Computed values

## Sn$_3$PS$_4$F$_3$ in R3, No. 146
r²SCAN results
principal EFG component V$_{zz}$ at the Sn site: -20.3 ×10²¹ V/m²
asymmetry parameter of the electric field gradient at Sn: 0.22
principal EFG component V$_{zz}$ at the P site: -0.31 ×10²¹ V/m²
asymmetry parameter of the electric field gradient at P: 0.00
principal EFG component V$_{zz}$ at the F site: 12.9 ×10²¹ V/m²
asymmetry parameter of the electric field gradient at F: 0.07

## ilmenite-type ZnSiO$_3$ in R$\bar{3}$, No. 148
r²SCAN results
principal EFG component V$_{zz}$ at the O site: -6.17 ×10²¹ V/m²
asymmetry parameter of the electric field gradient at O: 0.31
magnitude of the O quadrupole coupling constant: 3.82 MHz
highest zero-field quadrupole resonance frequency of the O nuclei: 1.12 MHz

## La2FeN3 in Immm
r²SCAN results
principal EFG component V$_{zz}$ at the La site: -6.15 ×10²¹ V/m²
asymmetry parameter of the electric field gradient at La: 0.11
magnitude of the La quadrupole coupling constant: 30.6 MHz
highest zero-field quadrupole resonance frequency of the La nuclei: 6.56 MHz
principal EFG component V$_{zz}$ at the Fe site: -1.86 ×10²¹ V/m²
asymmetry parameter of the electric field gradient at Fe: 0.93

## Ag$_2$YSbSe$_4$ in P2/m, No. 10
r²SCAN results
principal EFG component V$_{zz}$ at the Y site: 1.73 ×10²¹ V/m²
asymmetry parameter of the electric field gradient at Y: 0.33
principal EFG component V$_{zz}$ at the Sb site: -1.71 ×10²¹ V/m²
asymmetry parameter of the electric field gradient at Sb: 0.68
magnitude of the Sb quadrupole coupling constant: 22.5 MHz
highest zero-field quadrupole resonance frequency of the Sb nuclei: 6.26 MHz

## In2TeCl in Pmmn
r²SCAN+rVV10 results
principal EFG component V$_{zz}$ at the Te site: 25.0 ×10²¹ V/m²
asymmetry parameter of the electric field gradient at Te: 0.10
principal EFG component V$_{zz}$ at the Cl site: -0.58 ×10²¹ V/m²
asymmetry parameter of the electric field gradient at Cl: 0.82
magnitude of the Cl quadrupole coupling constant: 1.14 MHz
highest zero-field quadrupole resonance frequency of the Cl nuclei: 0.629 MHz

## AuPdRhBa$_6$ in P$\bar{3}$1c, No. 163
r²SCAN results
principal EFG component V$_{zz}$ at the Ba site: -6.40 ×10²¹ V/m²
asymmetry parameter of the electric field gradient at Ba: 0.68
magnitude of the Ba quadrupole coupling constant: 36.5 MHz
highest zero-field quadrupole resonance frequency of the Ba nuclei: 19.6 MHz
principal EFG component V$_{zz}$ at the Rh site: -0.53 ×10²¹ V/m²
asymmetry parameter of the electric field gradient at Rh: 0.00

## NpCu$_2$Br$_6$ in P2$_1$/c, No. 14
r²SCAN+U+rVV10 results
principal EFG component V$_{zz}$ at the Cu site: 7.74 ×10²¹ V/m²
asymmetry parameter of the electric field gradient at Cu: 0.16
magnitude of the Cu quadrupole coupling constant: 41.1 MHz
highest zero-field quadrupole resonance frequency of the Cu nuclei: 20.7 MHz

## TlTaP$_2$O$_8$ in P$\bar{3}$m1, No. 164
r²SCAN results
principal EFG component V$_{zz}$ at the P site: -5.72 ×10²¹ V/m²
asymmetry parameter of the electric field gradient at P: 0.00